DFT results

Crystal, Space group, System, Theory, Remark, Result
MoReSe₄, Cm, "two-dimensional structure, 1-layer-thick film", LDA, doubtful: it includes the strain energy of another functional's geometry, formation energy per atom -0.32 eV atom⁻¹
ordered Si₀.₅Ge₀.₅ (001), C2/c, "hydrogen-terminated film, 7.2 Å thick", PBEsol, -, ionization energy 4.49 eV
rock-salt LiI (110), -, 8.4 Å thick layer, LDA, doubtful: it includes the strain energy of another functional's geometry, specific surface energy 0.28 J/m2
SnP₃, R3̄m, "neutral native P interstitial, phosphorus-rich, 32 atoms/cell", PET-MAD-S 1.6 (machine-learned potential), -, energy of formation 2.26 eV
SnSi₂ (100), C2/m, "hydrogen-terminated film, 18.5 Å thick", PBE, -, ionization energy 4.40 eV
B2 RbI, -, "Se substitutional on I, 1/16 substitution", PBEsol, -, cell spin magnetic moment 1 μB; largest single-site spin moment (m_max) 0.758 μB
GaAl₅As₂P₄, Cm, -, r²SCAN, -, density of electronic states g(E) within roughly 0.4 eV on either side of the Fermi level 0.167 states/eV per atom
In6SbAs4P, Cm, -, GFN1-xTB (tight binding), -, compression modulus 50 GPa
CaLa, P4/mmm, -, PET-OMat-S (machine-learned potential), -, volume per atom 39.6 Å3/atom
Ti₃MoSi₂C₆ (100), C2, 14.5 Å thick layer, r2SCAN+D3(BJ)-ATM, -, specific surface energy 1.71 J/m2
BeIBr, Ima2, -, r2SCAN+D3(BJ), -, average high-frequency dielectric constant 3.250; mean long-wavelength refractive index 1.803
ZrTi3Si8, Amm2, "neutral Zr-on-Ti antisite (site 1 of 2), 36-atom cell", r²SCAN, -, density of electronic states g(E) within roughly 0.4 eV on either side of the Fermi level 0.254 states/eV per atom